Compound  Case  Method  Result
bare rutile TiO2(110)  recoil ejection of O from the surface, kick along the outward normal to the O atom, which has 3 O-Ti bonds to the surface and lies 1.11 Å below the highest atom, 1.15 nm² cell at 0 K, one trajectory after a recoil of 11.02 eV  r2SCAN molecular dynamics  kinetic energy of O along the surface normal at t = 59.42 fs 0.86 eV
ruthenium (10-10) (clean starting surface, added oxygen coverage 1.1 nm⁻²)  recoil ejection of O from the surface, kick along the outward normal to the O atom, which has 3 O-Ru bonds to the surface and is outermost, 0.92 nm² cell at 0 K, one trajectory after a recoil of 6.261 eV  r2SCAN molecular dynamics  kinetic energy of O along the surface normal at t = 6.44 fs 4.82 eV; kinetic energy of O along the surface normal at t = 14.37 fs 2.73 eV; kinetic energy of O along the surface normal at t = 24.67 fs 1.57 eV; kinetic energy of O along the surface normal at t = 37.63 fs 0.87 eV; kinetic energy of O along the surface normal at t = 53.37 fs 0.53 eV
adsorbate-free monoclinic ZrO2(001) surface after reconstruction  recoil ejection of O from the surface, kick along the outward normal to the O atom, which has 3 O-Zr bonds to the surface and lies 1.62 Å below the highest atom, 1.07 nm² cell at 0 K, one trajectory after a recoil of 12.44 eV  r2SCAN molecular dynamics  kinetic energy of O along the surface normal at t = 40.57 fs 2.41 eV; kinetic energy of O along the surface normal at t = 50.78 fs 1.63 eV; kinetic energy of O along the surface normal at t = 62.64 fs 1.13 eV; kinetic energy of O along the surface normal at t = 78.47 fs 0.76 eV; kinetic energy of O along the surface normal at t = 96.2 fs 0.57 eV